First-principles data

crystal	symmetry	case	theory	result
monoclinic MgAg2GeO4	No. 7	-	HSE06	formation energy -1.4 eV per atom
monoclinic Fe2CoGa4 intermetallic	No. 12	(001) face	r2SCAN	adsorption energy of H by r2SCAN -0.42 eV; adsorption energy of NH2 by r2SCAN -0.80 eV; adsorption energy of H less that of NH2 by r2SCAN 0.38 eV
triclinic MgS2O7	No. 2	-	r2SCAN+rVV10	shear modulus 25 GPa; Young's modulus 59 GPa
BiNbO4	Cmc21	-	r2SCAN	net magnetic moment 0.0 μB per atom
Hf3GeN	Cmcm	interstitial O	r2SCAN	binding energy of one added O atom 3.86 eV; volume that one added O atom takes up 7.3 Å³; change of the cell's net moment with one O atom added 0.00 μB
monoclinic Nd8P4S3	No. 12	neutral vacancy on the S sublattice, S-rich regime	r2SCAN+rVV10	formation energy 5.1 eV
VW	Cmmm	(111) surface	the study of adsorption in BEEF-vdW (on RPBE's structures)	spread of the adsorption energy of O over BEEF-vdW's ensemble 0.19 eV; spread of the adsorption energy of N over BEEF-vdW's ensemble 0.15 eV; spread of the adsorption energy of N less that of O over BEEF-vdW's ensemble 0.21 eV
GaO	Imm2	-	HSE06	computed band gap 2.9 eV